Calculated properties

At the r2SCAN+U level, FeVO3 (P21/c) shows a shear modulus of 93 GPa and a Young's modulus of 245 GPa. At the r2SCAN+U level, triclinic Ti2Fe3SiO10 (#1) shows a shear modulus of 57 GPa and a Young's modulus of 147 GPa. According to r²SCAN, MgSc2O4 (Fd-3m) has a shear modulus of 81 GPa and a Young's modulus of 207 GPa. At the r2SCAN+rVV10 level, rhombohedral TaCuO3 (#167) shows a shear modulus of 72 GPa and a Young's modulus of 197 GPa. According to r2SCAN+rVV10, rhombohedral BaZrB2O6 (#148) has a shear modulus of 42 GPa and a Young's modulus of 112 GPa. At the r²SCAN level, tetragonal Al2Os4TaHf (#123) shows a shear modulus of 122 GPa and a Young's modulus of 317 GPa. According to r2SCAN+rVV10, tetragonal SrCsSb (#129) has a shear modulus of 7 GPa and a Young's modulus of 19 GPa. According to GGA-PBEsol, tetragonal CrNb4C4 (#87) has a shear modulus of 173 GPa and a Young's modulus of 424 GPa.